Computed values

Ru(0001) surface with a 1/4 ML p(2×2) oxygen adlayer in hcp hollow sites, C atom (bonded to 3 H and N; one of 4 alike) of intact adsorbed Mo(NtBu)2(NMe2)2, coverage = 0.57/nm2 | r2SCAN on r2SCAN+rVV10 geometries | Bader charge of C (ground state) 0.29 e | Bader charge of C (with the core hole, counting its charge) -0.80 e | adsorbate's gain of Bader electrons with the core hole (which overstates the charge transfer) 0.55 | range of the initial-state C 1s shifts over the like atoms (highest less lowest) 0.19 eV
4H-silicon carbide (P63mc), (Al_{Si} + Ti_{Si}) complex, 4H, q = -1, Si site with 4 C at 1.89–1.90 Å and Si site with 4 C at 1.88–1.89 Å | DFT (r2SCAN) | Bader charge of C (one atom 1.2 Å from the defect's centre) -2.51 e | Bader charge of C (mean over 2 atoms 2.5 Å from the defect's centre, the lower in value of 2 sorts there) -2.79 e | Bader charge of C (mean over 2 atoms 2.5 Å from the defect's centre, the higher in value of 2 sorts there) -2.53 e | Bader charge of Si (one atom 2.7 Å from the defect's centre) 2.75 e | Bader charge of C (one atom 3.4 Å from the defect's centre, the lower in value of 2 sorts there) -2.78 e | Bader charge of C (one atom 3.4 Å from the defect's centre, the higher in value of 2 sorts there) -2.53 e
fluorinated monoclinic HfO2(-111) surface (18.3 F/nm²), C atom (bonded to 3 H and C; C-C 1.52 Å) of intact adsorbed AlEt3, coverage = 0.76/nm2 | r2SCAN on r2SCAN+rVV10 geometries (remark: the surface is metastable, as it has a lower form; partly dissociated, with a bond stretched by over 18%; a bond of the surface opens) | Bader charge of C (ground state) -0.01 e | Bader charge of C (with the core hole, counting its charge) -1.11 e | adsorbate's gain of Bader electrons with the core hole (which overstates the charge transfer) 0.16
chlorinated (0001) surface of α-Al2O3 carrying 5.1 terminal (singly bonded) Cl and 5.1 bridging OH per nm², C atom (in C9H24HfN3; bonded to 2 H, N and C; one of 3 alike) of the adsorbed product of the step O-H* + Hf(NEtMe)4 → O-Hf(NEtMe)3* + HNEtMe, coverage = 0.73/nm2 | r2SCAN on r2SCAN+rVV10 geometries (remark: the product may have lower forms) | Bader charge of C (ground state) 0.34 e | Bader charge of C (with the core hole, counting its charge) -0.77 e | adsorbate's gain of Bader electrons with the core hole (which overstates the charge transfer) 0.15 | range of the initial-state C 1s shifts over the like atoms (highest less lowest) 0.25 eV
bare Cu(111), C atom (bonded to 2 H and C, and to 3 Cu of the surface) of intact adsorbed C2H5, coverage 1.14 per nm² | r2SCAN on r2SCAN+rVV10 geometries | Bader charge of C (ground state) -0.35 e | Bader charge of C (with the core hole, counting its charge) -1.13 e | adsorbate's gain of Bader electrons with the core hole (which overstates the charge transfer) 0.64
adsorbate-free Rh(111), C atom (in CH3; bonded to 3 H, and to 2 Rh of the surface) of the adsorbed product of the step AlMe3 → AlMe2* + Me*, coverage = 1.01/nm2 | r2SCAN on r2SCAN+rVV10 geometries (remark: the product may have lower forms) | Bader charge of C (ground state) -0.27 e | Bader charge of C (with the core hole, counting its charge) -1.10 e | adsorbate's gain of Bader electrons with the core hole (which overstates the charge transfer) 0.75
bare β-Si3N4(0001), C atom (bonded to O and Mo; C-O 1.13 Å, C-Mo 2.14 Å) of intact adsorbed Mo(CO)6, coverage 0.67 per nm² | r2SCAN on r2SCAN+rVV10 geometries (remark: the surface is metastable, as it has a lower form; at best metastable, as a reacted form is lower; less sure, as electrons probably drifted into a level that the hole pulls down) | Bader charge of C (with the core hole, counting its charge) 0.53 e | adsorbate's gain of Bader electrons with the core hole (which overstates the charge transfer) 0.42
hydroxylated monoclinic ZrO2(-111) surface (4.5 bridging OH/nm²), C atom (in C4H12HfN2; bonded to 3 H and N; one of 4 alike) of the adsorbed product of the step O-H* + O-Hf(NMe2)3* → (O)2Hf(NMe2)2* + HNMe2 (earlier: Hf(NMe2)4 binds at O-H and loses NMe2 as HNMe2), coverage = 0.75/nm2 | r2SCAN on r2SCAN+rVV10 geometries (remark: the product may have lower forms) | Bader charge of C (ground state) 0.37 e | Bader charge of C (with the core hole, counting its charge) -0.74 e | adsorbate's gain of Bader electrons with the core hole (which overstates the charge transfer) 0.16 | range of the initial-state C 1s shifts over the like atoms (highest less lowest) 0.37 eV
added carbon atom in amorphous W64B20N16, in one cell, at the highest saddle of the easiest endless path, with nearby atoms B 1.57, B 1.66, W 2.07, W 2.09, W 2.18 Å away | DFT (r2SCAN) (remark: a learned potential made the glass) | Bader charge of C -1.94 e | rough partial volume of C 7.3 Å³ | largest displacement of a host atom (one of W) 0.67 Å
clean (10-10) surface of AlN, C atom (in C4H10AlO; bonded to H, O and 2 C) of reacted AlMe2(OiPr) (split into C4H10AlO (on Al and N) and CH3 (on Al)), coverage = 0.59/nm2 | r2SCAN on r2SCAN+rVV10 geometries (remark: other products may be lower) | Bader charge of C (ground state) 0.50 e | Bader charge of C (with the core hole, counting its charge) -0.59 e | adsorbate's gain of Bader electrons with the core hole (which overstates the charge transfer) 0.15
α-cristobalite SiO2(101) slab with single (Q3) silanols at a coverage of 4.9 nm⁻², C atom (in C10H28GeO2SbSi2; bonded to 3 H and Si; one of 6 alike) of the adsorbed product of the step O-Ge(OEt)3* + Sb(SiMe3)3 → O-Ge(OEt)2(Sb(SiMe3)2)* + SiMe3(OEt) (earlier: Ge(OEt)4 binds at O-H and loses OEt as EtOH), coverage = 0.61/nm2 | r2SCAN on r2SCAN+rVV10 geometries (remark: the product may have lower forms) | Bader charge of C (ground state) -0.78 e | range of the initial-state C 1s shifts over the like atoms (highest less lowest) 0.44 eV
bare diamond(100), with symmetric dimers (2×1), C atom (in C2H5S; bonded to 2 H, C and S) of reacted EtSH (split into C2H5S (on C) and H (on C)), coverage 0.99 per nm² | r2SCAN on r2SCAN+rVV10 geometries (remark: other products may be lower) | Bader charge of C (ground state) -0.07 e | Bader charge of C (with the core hole, counting its charge) -1.07 e | adsorbate's gain of Bader electrons with the core hole (which overstates the charge transfer) 0.27